Calculated properties

ωB97M-V//r²SCAN+rVV10 gives atomic F adsorbed on fluorinated β-Ga2O3(010), with 2.9 terminal F and 8.7 bridging F per nm² (θ = 0.73 nm⁻²) (remark: not checked against measurements; the surface is metastable, as it has a lower form; a bond of the surface opens) an adsorption energy (negative if bound) of -1.25 eV and an Ead referenced to 0.5 F2 of -0.43 eV.
RPBE-D3//r²SCAN+rVV10 gives Me2S adsorbed on α-cristobalite SiO2(101) with 4.9 single silanols per nm² (molecular adsorbate, areal density 0.61 nm⁻²) (remark: the same calculation in r2SCAN+rVV10 missed its lab check) an adsorption energy (negative if bound) of -0.60 eV.
ωB97M-V//r²SCAN+rVV10 predicts that HfCp(NMe2)3 adsorbed on hydroxylated monoclinic HfO2(-111), with 2.3 terminal OH, 2.3 bridging OH and 2.3 H2O per nm² (molecular adsorbate, areal density 0.76 nm⁻²) (remark: not checked against measurements) has an adsorption energy (negative if bound) of -1.15 eV.
HSE06-D3//r²SCAN+rVV10 predicts that H2S on a Ge(100)-(2×1) slab whose dimers each hold one SH and one H, with all SH on the same side of the row (molecular adsorbate, areal density 0.78 nm⁻²) (remark: not checked against measurements) has an adsorption energy (negative if bound) of -0.34 eV.
r²SCAN+rVV10//rev-vdW-DF2 predicts that Al(C2H5)3 adsorbed on Al-terminated γ-TiAl(110) (remark: the same calculation in rev-vdW-DF2 missed its lab check; some starts fell apart, so it may be short-lived; the slab's lower magnetic state isn't used) has an adsorption energy E_ads (negative = bound) of -1.34 eV and a formation energy referenced to solid Al and gas-phase CH4 and H2 of 3.54 eV.
ωB97M-V//r²SCAN+rVV10 gives HF adsorbed on bare zinc-blende ZnS(110) (coverage 0.82 per nm², intact) (remark: the same calculation in r2SCAN+rVV10 missed its lab check) an adsorption energy (negative if bound) of -0.58 eV.
RPBE//rev-vdW-DF2 gives CH3NH2 on Cu(111) (remark: the same calculation in rev-vdW-DF2 missed its lab check) an adsorption energy E_ads (negative = bound) of -0.20 eV and a formation energy referenced to gas-phase CH4, NH3 and H2 of 0.96 eV.
rev-vdW-DF2 predicts that AlH3(NMe3) adsorbed on bare NiSi(010), in the setting Pnma, whose b is the shortest axis (molecular adsorbate, areal density 0.89 nm⁻²) (remark: not checked against measurements; may include a relaxation of the slab itself; the thin slab distorts; the surface is metastable, as it has a lower form; at best metastable, as a reacted form is lower in r2SCAN+rVV10) has an adsorption energy (negative if bound) of -2.11 eV.
optB88-vdW//rev-vdW-DF2 gives SiCl4(ads) on the mixed Mo–Si termination of tetragonal MoSi2(110) (remark: the same calculation in rev-vdW-DF2 missed its lab check) an adsorption energy E_ads (negative = bound) of -1.85 eV and a formation energy referenced to gas-phase HCl, SiH4 and H2 of -5.11 eV.
rev-vdW-DF2 predicts that MoF6 on O-precovered Ru(0001) (quarter monolayer, hcp hollows, 2×2 periodicity) (molecular adsorbate, areal density 0.99 nm⁻²) (remark: not checked against measurements; partly dissociated, with a bond stretched by over 18%) has an adsorption energy (negative if bound) of -0.70 eV.
rev-vdW-DF2 predicts that adsorbed HN(CH3)2 on Al/Rh-terminated RhAl(110) (remark: this method missed its lab check) has an adsorption energy E_ads (negative = bound) of -1.11 eV and a formation energy referenced to gas-phase CH4, NH3 and H2 of 0.78 eV.
rev-vdW-DF2//r²SCAN+rVV10 predicts that aniline adsorbed on amorphous Si2N2O with 1.7 NH2, 3.4 OH and 3.4 NH per nm² (molecular adsorbate, areal density 0.85 nm⁻²) (remark: not checked against measurements; one small patch, and a learned potential made the glass; the surface is metastable, as it has a lower form) has an adsorption energy (negative if bound) of -0.79 eV.
optB88-vdW//rev-vdW-DF2 gives atomic F adsorbed on Si-terminated ZrSi2(021) (axes c < a < b) (remark: the same calculation in rev-vdW-DF2 missed its lab check) an adsorption energy E_ads (negative = bound) of -5.34 eV and a formation energy relative to HF(g) and H2(g) of -1.55 eV.
ωB97M-V//r²SCAN+rVV10 gives SiHCl3 on Si(111) whose top Si atoms each carry one CH3 (molecular adsorbate, areal density 0.87 nm⁻²) (remark: not checked against measurements) an adsorption energy (negative if bound) of -0.35 eV.
r²SCAN+rVV10//rev-vdW-DF2 predicts that SiI2 adsorbed on Ru/Si-terminated CsCl-type RuSi(110) (remark: the same calculation in rev-vdW-DF2 missed its lab check; some starts fell apart, so it may be short-lived) has an adsorption energy E_ads (negative = bound) of -2.92 eV and a formation energy referenced to gas-phase HI, SiH4 and H2 of -2.74 eV.
r²SCAN+rVV10//rev-vdW-DF2 predicts that SiHCl3 on Ir(111) (remark: the same calculation in rev-vdW-DF2 missed its lab check; some starts fell apart, so it may be short-lived) has an adsorption energy E_ads (negative = bound) of -0.63 eV and a formation energy referenced to gas-phase HCl, SiH4 and H2 of -3.17 eV.